DFT results

* BaSiP2 in I-42d, light: 638, lifetime: 1, gap: HSE06, bands: semilocal: AMSET (on r2SCAN's bands) μn in the cell 57.4 cm2/V·s, μh in the photovoltaic cell 39.3 cm2/V·s
* Zn8Te7S in F-43m: DFT-HSE06 calculated Eg 1.68 eV
* Fe3CoAl4 in P4/mmm: DFT-r2SCAN bulk modulus 146 GPa
* Y2Co2SiC in Immm: DFT-r2SCAN bulk modulus 125 GPa
* Sr2CuO4 in I4/mmm, (001) facet: DFT-r2SCAN surface energy per unit area 0.61 J/m2
* bismuth oxysulphide (Bi2O2S) in Pnnm: r2SCAN+rVV10 average volume per atom 17.6 A^3/atom
* Y2ZnSi3 in Fddd: DFT-r2SCAN shear modulus 65.7 GPa, E 161 GPa
* Ca2Ni3O8 in C2/m: DFT-HSE06 calculated Eg 2.48 eV
* rock-salt SrO in Fm-3m, (100) surface: r2SCAN+rVV10 surface energy per unit area 0.76 J/m2
* Tl2HgSnS4 in I-42m: AFQMC on cohesion (against r2SCAN) change in cohesive energy on going from DFT to auxiliary-field QMC 0.14 eV per atom
* RbK2Ag3P2 in R-3m: r2SCAN+rVV10 average volume per atom 26.2 A^3/atom
* alpha-zinc diphosphide: DFT-r2SCAN ΔEf -0.33 eV per atom; vs experimental value: formation enthalpy = -101.7 kJ/mol (tetragonal, 298 K)
* C2H6S2 in P2_1/c: r2SCAN+D4 magnitude of the lattice energy 53.7 kJ mol⁻¹
* Ca2ZnGa3 in Cm: DFT-r2SCAN bulk modulus 56 GPa
* AlCrF6 in Fm-3m: DFT-r2SCAN (remark: the magnetic order is undecided) highest magnetic moment on any atom 2.39 Bohr magnetons, magnetization 0.35 T
* Bi12SnO20 in I23: DFT-r2SCAN shear modulus 34 GPa, E 85 GPa